{"formula": "molecule of O2 occupying an interstice of an amorphous InGaZnO4 network quenched at 270 kelvin per picosecond", "case": "at the edge of a void, where it stays an S = 1 O2 molecule at net charge 0, neither O attached to a metal atom", "xc": "HSE06", "remark": "a learned potential made the glass; not checked against measurements, and a related check on crystals missed; one site in one model", "(0/2-) transition level below the conduction band [eV]": 0.64, "(0/-) acceptor level below the conduction band [eV]": 1.00, "(-/2-) double acceptor level below the conduction band [eV]": 0.29}
{"formula": "hydroxylated α-cristobalite SiO2(101) with 4.9 single silanols per nm²", "case": "reaction O-HfCl3* + H2O → O-HfCl2(OH)* + HCl (co-reactant's ligand exchange; following O-H* + HfCl4 → O-HfCl3* + HCl; the grafted Hf is bonded to one O and one OH of the surface), slab model with a 1.63 nm² lateral cell", "xc": "transition-state theory on r2SCAN+rVV10", "remark": "this method missed its lab check on barriers; the products lie above the transition state", "lg(r/s⁻¹) per free surface site, gas → TS, 1 Torr, 200 °C": 3.3, "lg(r/s⁻¹) per free surface site, gas → TS, 1 Torr, 300 °C": 3.3, "lg(r/s⁻¹) per free surface site, gas → TS, 1 Torr, 400 °C": 3.3, "log10 k (s⁻¹) for barrier crossing from the adsorbed state, 100 °C": 1.2, "log10 k (s⁻¹) for barrier crossing from the adsorbed state, 200 °C": 3.9, "log10 k (s⁻¹) for barrier crossing from the adsorbed state, 300 °C": 5.6}